First-principles data

According to GGA-PBE, rhombohedral TiBaO3 (space group R3m) has an energy per atom referenced to the P4mm structure of -2.91 meV per atom.
According to GGA-PBEsol, NbKO3 (space group Pm-3m) has an energy per atom referenced to the P4mm structure of 7.93 meV per atom.
At the PET-OMAD-S (machine-learned potential) level, cubic perovskite TiSrO3 shows an energy per atom referenced to the P4mm structure of 0.33 meV per atom.
According to MACE-MPA-0+D3(BJ) (machine-learned potential), cubic PbTiO3 (space group Pm-3m) (started as Pm-3m) has an energy per atom referenced to the P4mm structure of 17.92 meV per atom.
At the GGA-PBE level, CuPt-ordered In2AsSb shows an energy per atom referenced to the P4mm structure of -160.2 meV per atom.
According to r²SCAN, WTeO6 (space group R-3) (remark: doubtful: it includes the strain energy of another functional's geometry) has an energy per atom referenced to the P4mm structure of -47.30 meV per atom.
At the revPBE level, Na2TaNbO6 (space group P4/mmm) (remark: doubtful: it includes the strain energy of another functional's geometry) shows an energy per atom referenced to the P4mm structure of 4.45 meV per atom.
At the MACE-MPA-0 (machine-learned potential) level, MgZnO2 (space group R-3m) shows an energy per atom referenced to the P4mm structure of 0.79 meV per atom.
At the GGA-PBE level, HfSrO3 (space group R3m) (remark: doubtful: it includes the strain energy of another functional's geometry) shows an energy per atom referenced to the P4mm structure of 0.07 meV per atom.
According to SevenNet-l3i5+D3(BJ) (machine-learned potential), BiAgO2 (space group C2/m) has an energy per atom referenced to the P4mm structure of -146.3 meV per atom.